Computed values

[r²SCAN+U] Ruddlesden-Popper Sr₃Cr₂O₇(001) surface (remark: with the H2O split): energy of adsorption of H₂O at a metal or metalloid ion site = -1.14 eV, cation-site adsorption energy of H₂O relative to that of NH₃ = -0.59 eV
[r²SCAN+U] VO (space group Pmmn), (010) surface: energy of adsorption of H₂O at a metal or metalloid ion site = -0.71 eV, energy of adsorption of CO at a metal or metalloid ion site = -1.25 eV, cation-site adsorption energy of CO relative to that of H₂O = -0.54 eV
[r²SCAN+U] copper(II) metavanadate(101) surface (space group P-1): energy of adsorption of H₂O at a metal or metalloid ion site = -0.80 eV, energy of adsorption of CO at a metal or metalloid ion site = -0.28 eV, cation-site adsorption energy of CO relative to that of H₂O = 0.52 eV
[r²SCAN+U] SrV4O8 (space group C2/m), (001) surface: energy of adsorption of H₂O at a metal or metalloid ion site = -1.42 eV, energy of adsorption of NH₃ at a metal or metalloid ion site = -1.12 eV, cation-site adsorption energy of H₂O relative to that of NH₃ = -0.30 eV
[r²SCAN+U] GaV₃O₉(100) surface (space group C2/c) (remark: with the H2O split): energy of adsorption of H₂O at a metal or metalloid ion site = -1.43 eV, cation-site adsorption energy of H₂O relative to that of NH₃ = 0.40 eV
[r²SCAN] Sr₂Ru₃O₈(111) surface (space group C2/m) (remark: with the H2O split): energy of adsorption of H₂O at a metal or metalloid ion site = -1.28 eV, cation-site adsorption energy of H₂O relative to that of NH₃ = -0.44 eV
[r²SCAN+U] Ca₃Mg₂Fe(CO₃)₆(110) surface (space group P-1): energy of adsorption of H₂O at a metal or metalloid ion site = -0.94 eV, energy of adsorption of NH₃ at a metal or metalloid ion site = -0.98 eV, cation-site adsorption energy of H₂O relative to that of NH₃ = 0.03 eV
[r²SCAN+U] CaMnTeO₆(0001) surface (space group P312): energy of adsorption of H₂O at a metal or metalloid ion site = -1.22 eV, energy of adsorption of NH₃ at a metal or metalloid ion site = -1.11 eV, cation-site adsorption energy of H₂O relative to that of NH₃ = -0.11 eV
[r²SCAN] Sc₃RhO₆(0001) surface (space group R-3) (remark: with the H2O split): energy of adsorption of H₂O at a metal or metalloid ion site = -2.13 eV, cation-site adsorption energy of CO relative to that of H₂O = -0.19 eV
[r²SCAN+U] Ba₂VO₄(011) surface (space group P2₁/c), on: cation (remark: with the H2O split): energy of adsorption of H₂O at a metal or metalloid ion site = -1.40 eV, cation-site adsorption energy of CO relative to that of H₂O = 0.22 eV
[r²SCAN+U] LuVO₃(100) surface (space group Pnma), on: cation (remark: with the H2O split): energy of adsorption of H₂O at a metal or metalloid ion site = -2.31 eV
[r²SCAN+U] In₃VO₇(110) surface (space group Cmcm) (remark: with the H2O split): energy of adsorption of H₂O at a metal or metalloid ion site = -2.15 eV, cation-site adsorption energy of CO relative to that of H₂O = 1.72 eV
[r²SCAN+U] ferberite (ferrous tungstate), (010)-oriented surface: energy of adsorption of H₂O at a metal or metalloid ion site = -0.88 eV, energy of adsorption of NH₃ at a metal or metalloid ion site = -1.11 eV, cation-site adsorption energy of H₂O relative to that of NH₃ = 0.23 eV
[r²SCAN] NaAlTi3O8 (space group Cm), (010) surface: energy of adsorption of H₂O at a metal or metalloid ion site = -1.08 eV, energy of adsorption of CO at a metal or metalloid ion site = -0.28 eV
[r²SCAN+U] monoclinic Gd₂MoO₆(42-1) surface: energy of adsorption of H₂O at a metal or metalloid ion site = -1.41 eV, energy of adsorption of CO at a metal or metalloid ion site = -0.47 eV, cation-site adsorption energy of CO relative to that of H₂O = 0.94 eV
[r²SCAN+U] Ca₅VO₆(131) surface (space group C2/m) (remark: with the H2O split): energy of adsorption of H₂O at a metal or metalloid ion site = -1.16 eV, cation-site adsorption energy of H₂O relative to that of NH₃ = -0.48 eV